First-principles data

formula, symmetry, system, theory, result
orthorhombic Ga4 La1 Na1 S8, Fddd, -, DFT-r2SCAN, average electron effective mass 0.75 m_e
tetragonal In2 Pt9 Ti1, P4/mmm, -, DFT-r2SCAN, σ_abs/V for a small spherical nanoparticle in water at λ = 400–700 nm 9.8 μm²/μm³; σ_abs/V for a small spherical nanoparticle in water at λ = 700–1350 nm 2.8 μm²/μm³
SrAlSi, P-6m2, -, DFT-r2SCAN, Im ε_inter at ħω = 3 eV 11; Im ε_inter at ħω = 5 eV 6.2
monoclinic Co1 Ir1 S4, P2_1/c, -, DFT-r2SCAN, principal component of the electric field gradient at the cobalt site -2.45 ×10²¹ V/m²; electric field gradient asymmetry η at the cobalt nucleus 0.89; magnitude of CQ(Co) 24.9 MHz; highest pure quadrupole resonance frequency of cobalt 4.88 MHz
tetragonal Ag1 Pt2 Zn3, P4/mmm, -, DFT-r2SCAN, occupation n_5d per Pt atom 9.3; occupied Pt 5d band centre relative to EF -3.63 eV; occupation n_4d per Ag atom 9.9; occupied Ag 4d band centre relative to EF -5.52 eV; occupation n_3d per Zn atom 10; occupied Zn 3d band centre relative to EF -7.70 eV
Zn4AsPI2, I-4, -, r2SCAN+rVV10, principal component of the electric field gradient at the zinc site -13.5 ×10²¹ V/m²; electric field gradient asymmetry η at the zinc nucleus 0.33; magnitude of CQ(Zn) 39.9 MHz; highest pure quadrupole resonance frequency of zinc 11.7 MHz; principal component of the electric field gradient at the arsenic site 1.06 ×10²¹ V/m²; electric field gradient asymmetry η at the arsenic nucleus 0.00
orthorhombic Cu2 La3 Sn2, Immm, -, DFT-r2SCAN, intraband plasma frequency 1.96 eV; √⟨v_F²⟩ 2.70 ×10⁵ m/s; ρ0 × λ 36.1 ×10⁻¹⁶ Ω m²; plasma frequency along the direction where it is lowest 1.39 eV; maximum plasma frequency 2.42 eV; ρλ along the most favorable axis 25.2 ×10⁻¹⁶ Ω m²
rhombohedral Au4 Cu1 In2 La1, R-3m, -, DFT-r2SCAN, principal component of the electric field gradient at the lanthanum site 1.54 ×10²¹ V/m²; electric field gradient asymmetry η at the lanthanum nucleus 0.00; magnitude of CQ(La) 7.68 MHz; highest pure quadrupole resonance frequency of lanthanum 1.65 MHz; principal component of the electric field gradient at the copper site 1.54 ×10²¹ V/m²; electric field gradient asymmetry η at the copper nucleus 0.00
monoclinic Na2 Pu1 S3, C2/m, -, DFT-r2SCAN, μ_0M_s 0.34 T
monoclinic I5 Rb3 Tl2, C2/m, -, r2SCAN+rVV10, average electron effective mass 0.70 m_e
tetragonal Hf3 Pt12 Sn1, P4/mmm, -, DFT-r2SCAN, N(EF) with SOC 0.12 per eV per atom
orthorhombic Ba1 H5 Ir1, Pna2_1, -, DFT-r2SCAN, principal component of the electric field gradient at the barium site 5.85 ×10²¹ V/m²; electric field gradient asymmetry η at the barium nucleus 0.62; magnitude of CQ(Ba) 33.4 MHz; highest pure quadrupole resonance frequency of barium 17.7 MHz
tetragonal Ca1 Mg2 Sc1, P4/mmm, -, DFT-r2SCAN, average Bader volume per Ca atom 17.8 Å³; average Bader volume per Sc atom 20.7 Å³; average Bader volume per Mg atom 34.8 Å³
monoclinic Ni8 Rh2 Zn1, C2/m, -, DFT-r2SCAN, modulus of rigidity (G) 95.8 GPa; E-modulus 250 GPa; Poisson's coefficient ν 0.30; ρ 9.79 g/cc; modulus of hydrostatic compression 211 GPa; universal anisotropy index A^U 0.89
tetragonal Cu1 Ge2 La1 Mg1, I-4m2, -, DFT-r2SCAN, mean atoms-in-molecules (AIM) charge on La 1.48 e; mean atoms-in-molecules (AIM) charge on Mg 1.56 e; mean atoms-in-molecules (AIM) charge on Cu -0.32 e; mean atoms-in-molecules (AIM) charge on Ge -1.36 e
monoclinic Mo2 Pt3 Rh3, Pm, -, DFT-r2SCAN, shortest Mo–Rh distance 2.69 angstrom; shortest Rh–Pt distance 2.69 angstrom; Pt–Pt nearest-neighbor distance 2.71 angstrom
tetragonal Sc1 Zn2 Zr2, P4/mbm, -, DFT-r2SCAN, Zn–Zn nearest-neighbor distance 2.60 angstrom; shortest Zr–Zn distance 2.79 angstrom; shortest Sc–Zn distance 3.00 angstrom
tetragonal Fe1 Pt4 W1, P4/mmm, -, DFT-r2SCAN, modulus of rigidity (G) 98.5 GPa; E-modulus 262 GPa; Poisson's coefficient ν 0.33; ρ 19 g/cc; modulus of hydrostatic compression 255 GPa; universal anisotropy index A^U 0.45
monoclinic Eu1 F5 Ni1, C2/c, 151Eu nuclear gamma resonance (NGR) spectrum, DFT-r2SCAN, Eu Mössbauer isomer shift with respect to EuF3 0.4 mm/s
rhombohedral Rh4 Sn1 Zn3, R-3m, -, DFT-r2SCAN, modulus of rigidity (G) 82.8 GPa; E-modulus 217 GPa; Poisson's coefficient ν 0.31; ρ 10.7 g/cc; modulus of hydrostatic compression 192 GPa; universal anisotropy index A^U 0.35
orthorhombic Ag3 Mg2 Zn1, Cmmm, -, DFT-r2SCAN, theoretical band-gap energy 0.00 eV
sodalite-type Na4Al3Si3O12(BH4), -, -, DFT-r2SCAN, formation enthalpy -2.42 eV/atom
tetragonal Al8 Pd4 Sr1, I4/mmm, -, DFT-r2SCAN, shortest Pd–Al distance 2.61 angstrom; Al–Al nearest-neighbor distance 2.66 angstrom; shortest Sr–Al distance 3.12 angstrom
cubic As1 Au1 Ba2, Fm-3m, -, r2SCAN+rVV10, average electron effective mass 0.17 m_e
orthorhombic F4 Ti1, Pnma, -, DFT-HSE06, theoretical band-gap energy 6.46 eV
LuFe6Ge6, P6/mmm, -, DFT-r2SCAN, average Bader volume per Lu atom 13.6 Å³; average Bader volume per Fe atom 11.6 Å³; average Bader volume per Ge atom 16.6 Å³
orthorhombic H2 O2 Zn1, P2_12_12_1, -, r2SCAN shifted to the HSE06 gap, absorption threshold for vertical transitions at α = 1 μm⁻¹ 4.94 eV; theoretical excess of the optical onset over the energy gap 0.04 eV; absorption threshold for vertical transitions at α = 10 μm⁻¹ 5.83 eV; direct optical absorption coefficient α at λ = 589 nm 0.00 per μm; ideal PCE at 0.5 μm absorber thickness (direct transitions only) 0.0 %
tetragonal Mg3 Pt1 Rh2, P4/mmm, -, DFT-r2SCAN, g(EF) 0.38 per eV per atom
rhombohedral In1 Ni6 Sc13, R-3m, -, DFT-r2SCAN, Fermi-level DOS projected onto Sc 3d orbitals (per eV per Sc atom) 0.93; Fermi-level DOS projected onto Ni 3d orbitals (per eV per Ni atom) 0.31; Fermi-level DOS projected onto In 5s orbitals (per eV per In atom) 0.024; Fermi-level DOS projected onto In 5p orbitals (per eV per In atom) 0.54
tetragonal At1 Lu1 O1, P4/nmm, -, DFT-HSE06, theoretical band-gap energy 3.36 eV
orthorhombic C8H6BrNS, P2_12_12_1, -, r2SCAN+rVV10, average Bader volume per C atom 10.3 Å³; average Bader volume per H atom 6.1 Å³; average Bader volume per N atom 21.5 Å³; average Bader volume per S atom 25.4 Å³; average Bader volume per Br atom 35.4 Å³
cubic Cu1 Hf1 Pd1 Sc1, F-43m, -, DFT-r2SCAN, ε1 at 633 nm -4.9; dielectric loss factor ε″ at 633 nm wavelength 7.6